[ωB97X-D3(BJ)] gaseous Mn(CF3)(CO)5⁺, doublet, cation of: pentacarbonyl(trifluoromethyl)manganese: lowest Hirshfeld spin population on one carbonyl ligand = 0.00, highest Hirshfeld spin population on one carbonyl ligand = 0.03
[r2SCAN on HSE06 geometries] HfSiO4 (I41/amd), La on Hf's site next to Y on Hf's site, charge 0, spin 1, about C1 symmetry, nucleus: Hf with 8 O at 2.03 to 2.29 Å, 2.09 Å from the atom with the most spin (remark: the defect's images may have set the spin's place; the isotropic part lacks core polarization): isotropic ¹⁷⁷Hf hyperfine coupling a = -7.96 MHz, axial ¹⁷⁷Hf hyperfine coupling b (A∥ = a + 2b) = -0.27 MHz
[r2SCAN] gallium arsenide (GaAs) (F-43m, #216), interstitial H atom at the Ga-type core of a perfect 60-degree dislocation, Burgers vector 1/2⟨110⟩, line along ⟨110⟩, glide plane (111), core structure: glide set, with a 5/7 ring and a single period, one defect per 16.0 Å of line: distance from H to its nearest atom (in the bulk, charge +1) = 1.54 Å, Löwdin charge of H (in the bulk, charge +1) = -0.03 e
[r2SCAN] amorphous In-Zn oxide (In:Zn = 2:1), Zn atom (bonded to 4 O at 1.91 to 2.06 Å) (the higher in coupling of 2 such), defect-free, quenched sample 5 (remark: such values missed their lab check; a learned potential made the glass): quadrupole coupling C_Q of ⁶⁷Zn = 40.3 MHz, field-gradient asymmetry η = 0.43